Within rev-vdW-DF2, Mo(NH2)(HF)F5 adsorbed on Mo/N-terminated β-Mo2N(001) (remark: some starts fell apart, so it may be short-lived) is found to have a shortest F–Mo bond length between adsorbate and surface of 2.08 Å, a shortest N–Mo bond length between adsorbate and surface of 2.18 Å, a largest Mo-F bond length inside the adsorbate of 2.49 Å and a Mo–N bond distance in the adsorbate of 2.09 Å.
Within RPBE, F2 on θ = 0.5 ML O (threefold hollows, 2×1) on Mo(110) (coverage 0.89 per nm², reacted: split into 2 × F (on Mo), 1 F-F bond opened) is found to have a shortest bond from adsorbate F to surface Mo of 2.12 Å.